Simulation summary

bixbyite diindium trioxide, As<sub>i</sub> by DD-RSH-CAM → (3+/5+) charge transition level above the VBM 1.82 eV, (3+/5+) charge transition level below the CBM 1.88 eV, (2+/3+) charge transition level above the VBM 3.47 eV, (2+/3+) charge transition level below the CBM 0.23 eV, (+/2+) charge transition level above the VBM 3.60 eV, (+/2+) charge transition level below the CBM 0.10 eV
NbTaLi<sub>2</sub>O<sub>6</sub> in R3, V<sub>Nb</sub> by r2SCAN with HSE06 band edges (remark: further charges may be stable) → (0/3+) charge transition level above the VBM 1.48 eV, (0/3+) charge transition level below the CBM 3.62 eV, (5-/0) charge transition level above the VBM 2.35 eV, (5-/0) charge transition level below the CBM 2.75 eV